Computed values

rhombohedral Cl6 Ge1 Li2 Pb1 (R3) | GW (G₀W₀@HSE06) | calculated minimum direct energy gap 5.994 eV
trigonal potassium aluminum molybdate (KAlMo2O8) (P-3m1) | DFT (PBEsol) | calculated minimum direct energy gap 3.964 eV
triclinic Au1 In1 Te2 (P1), biaxially strained by +1.6% in the (001) plane | HSE06 hybrid DFT | calculated minimum direct energy gap 1.574 eV | energy difference ΔE with respect to the unstrained lattice 2.679 meV per atom | avg. in-plane stress (+ = tension) 0.778 GPa
tetragonal Ga2 S2 Te1 (I41md), biaxially strained by -0.75% in the (110) plane | DFT (PBEsol) | calculated minimum direct energy gap 2.050 eV